Calculations on the Cᵢ-As_Si complex in 4H-SiC (P6₃mc, #186) (4H polytype, charge -1, C1 symmetry, local vibrational mode: the 2nd highest of 2) with DFT-r2SCAN yield a proportion of the vibrational mode's kinetic energy localised on the carbon of the defect of 0.46, a proportion of the vibrational mode's kinetic energy localised on one carbon atom 1.45 Å from the defect's carbon of 0.32, a squared amplitude of the normalized mass-weighted eigenvector on a C atom close to the defect of 0.07, a squared amplitude of the normalised mass-weighted eigenvector on one As atom at a distance of 1.74 Å from the defect C of 0.03 and a vibration angle of the defect's C atom with respect to the c-axis of 59 degrees.
Calculations on the etch step (*O)2SiF2 + HF(g) → (*O)SiF3 + *OH (HF breaking the Si-O back bond; once the site has reacted with 2 HF) on bare α-quartz SiO₂(0001) closed by siloxane bridges (1.44 nm² cell) with rev-vdW-DF2//r2SCAN+rVV10 (remark: not checked against measurements) yield an energy change on adsorption of the intact reactant (negative if bound) of -0.23 eV, a reaction energy from separated reactants to product of -0.31 eV and a relative energy of the product at the best site found (separated reactants as zero) of -0.55 eV.
With HSE06 on r2SCAN geometries, we obtain for an O atom (bonded to 3 In at 2.03 to 2.11 Å) in amorphous In-Ga oxide (In:Ga = 2:1) (defect-free, quenched sample 4) (remark: such values missed their lab check; a learned potential made the glass) an electric quadrupole coupling constant C_Q of the O-17 nucleus of 4.72 MHz.
With r2SCAN+rVV10, we obtain for the band of the bend of SiH bonded to three Si (4 modes per cell) at the reacting site after the step SiH2Cl2(g) → SiH2Cl* + Cl* (at two bonded surface atoms (bare Si and bare Ge)) on otherwise hydrogen-terminated Si(110) surface (1.3 nm² cell) (remark: not checked against measurements; the product may have lower forms) a surface-normal component of the infrared intensity per cell of 1.5 km/mol.
Calculations on the Fᵢ-Hf_In complex in monoclinic ZnGaInO₄ (P2/m, #10) (with its cations ordered, on the In site with 6 O neighbours at a mean 2.19 Å, net spin 0 μB at charge +2 and 1 μB at charge +1) with DFT-r2SCAN (remark: the same atoms are lower as another defect; a lower electronic state was found; one charge would lose its carrier to a band; from an extrapolated curve; such values missed their lab check) yield a relaxation energy in charge state +1, from the equilibrium geometry of charge state +2 of 3.28 eV.
Calculations on the point defect Ru_Ge in tetragonal GeO₂ (charge 0, spin 1, about D2h symmetry, nucleus: O with 3 Ge at 1.88 to 1.91 Å, 3.93 Å from the atom with the most spin, mean of 8 alike) with r2SCAN on HSE06 geometries (remark: in a test radical the isotropic part was over 25% off the all-electron value) yield an isotropic ¹⁷O HFCC of -1.11 MHz and a ¹⁷O dipolar hyperfine coupling T (A∥ = a_iso + 2T) of -0.44 MHz.
With ωB97M-V//r2SCAN+rVV10, we obtain for atomic N adsorbed on a free monolayer of MoSe2 (coverage 0.66 per nm²) (remark: not checked against measurements; at best metastable, as a reacted form is lower in r2SCAN+rVV10) an adsorption energy, negative when adsorption is favourable of -1.61 eV and an Ead referenced to 0.5 N₂ of 3.40 eV.
With optB88-vdW//rev-vdW-DF2, we obtain for the elementary step ScBr₃* → ScBr₂* + Br* on Al₃Sc(111) (Al/Sc termination, CH₃CH(CH₂)CH₃ precoverage 3.4 nm⁻²) (1.16 nm² cell) (remark: the same calculation in rev-vdW-DF2 missed its lab check on clean surfaces' barriers; the barrier may be too high, as the path starts above the reactants' lowest state; the saddle has no imaginary mode on a rigid slab; the layer rearranges into a higher form than its reference, and a lower one may exist) a coverage-induced shift of the transition-state energy from its clean-surface value, both relative to the gas phase of 1.51 eV.
Calculations on inward diffusion of N at the C49-TiSi₂(021) surface terminated by Si (axes a < c < b, the most weakly bound atom of an adsorbed layer of 4.9 N atoms/nm² (4 per cell), with the others left on the surface, from its most stable site on the surface to that up to 2.37 Å deep) with rev-vdW-DF2 (remark: not checked against measurements; the real surface would probably be partly covered by its own adatoms) yield a ZPE-uncorrected overall barrier of 1.31 eV, a zero-point energy correction to the barrier of -0.02 eV and a ν0(300 °C) of 5.5e+12 s⁻¹.
With ωB97M-V/SMD//B3LYP-D4 with no outer waters, we obtain for the reaction [VO(H₂O)₅]²⁺ + C₆H₄O₂²⁻ ⇌ [VO(C₆H₄O₂)(H₂O)₃] + 2 H₂O in aqueous solution (ligand, in any protonation state: catecholate) (remark: this method missed its lab check; the method's mean absolute error on like measurements is 9.3 log units) a base-10 logarithm of the binding constant K at 25 °C of 40.2 and a standard molar Gibbs energy of reaction at 25 °C of -229.5 kJ/mol.
Calculations on an O atom (bonded to C, and to Si of the surface; one of 2 alike) of intact adsorbed CoCp(CO)2 on bare (0001) β-Si₃N₄ (coverage 0.67 per nm²) with r2SCAN on r2SCAN+rVV10 geometries (remark: the surface is metastable, as it has a lower form) yield an atoms-in-molecules (AIM) charge on O in the ground state of -1.32 e, a q_Bader(O) with the core hole (hole charge included) of -0.78 e and a Bader electrons gained by the adsorbate upon core-hole creation (overestimates the charge transfer) of 0.38.
With DFT-HSE06, we obtain for the Si_B-O_N complex in cubic BN (F-43m, #216) (charge +1, spin 1/2, about Cs symmetry, nucleus: N with 4 B at 1.51 to 1.57 Å, 1.51 Å from the atom with the most spin, mean of 2 alike) (remark: this charge is never the stable one) a ¹⁴N HFC principal value Aii (lowest in magnitude) of 4.09 MHz, a ¹⁴N principal hyperfine coupling constant (middle by magnitude) of 4.16 MHz, a largest-magnitude principal value of the ¹⁴N hyperfine tensor of 9.40 MHz and a part of the ¹⁴N hyperfine constant a_iso due to core-electron spin polarization of -0.80 MHz.
Calculations on In on Ge's site next to N on Ge's site in diamond-cubic Ge (Fd-3m) (at the measured lattice, charge -1, spin 1/2, about C3v symmetry, nucleus: Ge with 4 Ge at 2.44 to 2.50 Å, 2.5 Å from the atom with the most spin, mean of 6 alike) with PBEsol on HSE06 geometries (remark: the cell is far too small for this state; sensitive to the k-mesh) yield a ∫(ρ↑ − ρ↓) dV over the atom's Voronoi cell of 0.017 electrons.
Calculations on the gas-phase reaction Cu(iPr-amd) + Cl → Cu(CH₃CH(CH₃)NC(CH₂)NCH(CH₃)CH₃) + HCl (iPr-amd: N,N'-diisopropylacetamidinate) with transition-state theory with Eckart tunneling on PW6B95-D3(BJ)//ωB97X-D3(BJ) (remark: not checked against measurements; a lower saddle may exist; the pair may be trapped as a complex) yield a log10 k_HPL at 100 °C (k in cm³/molecule/s) of -9.4, a log10 k_HPL at 200 °C (k in cm³/molecule/s) of -9.5, a log10 k_HPL at 300 °C (k in cm³/molecule/s) of -9.7 and a log10 k_HPL at 400 °C (k in cm³/molecule/s) of -9.8.
With DD-PBE0 on HSE06 geometries, we obtain for the N_O-Li_Ga complex in β-Ga₂O₃ (charge 0, spin 1/2, on the O site with 3 Ga at a mean 1.91 Å and the Ga site with 6 O at a mean 2.00 Å, about C1 symmetry) a combined contribution of all gallium atoms to the net spin magnetisation of 0.00 electrons, a combined contribution of all lithium atoms to the net spin magnetisation of 0.00 electrons, a combined contribution of all nitrogen atoms to the net spin magnetisation of 0.72 electrons and a combined contribution of all oxygen atoms to the net spin magnetisation of 0.27 electrons.
Calculations on an adsorbed V monomer on clean NiSi(010) (Miller indices referred to the Pnma cell with shortest edge b) with transition-state theory on rev-vdW-DF2 with r2SCAN+rVV10's prefactor (remark: the same calculation in r2SCAN+rVV10 missed its lab check on barriers; the adatom is metastable, as it's lower once it enters or rearranges the surface; probably depends on the cell's size; functionals disagree on its spin; the thin slab distorts; the surface is metastable, as it has a lower form) yield a hopping rate per path in the easiest direction at 25 °C of 3.4e-12 s⁻¹, a hopping rate per path in the easiest direction at 100 °C of 2.6e-07 s⁻¹, a hopping rate per path in the easiest direction at 250 °C of 0.095 s⁻¹ and a hopping rate per path in the easiest direction at 400 °C of 110 s⁻¹.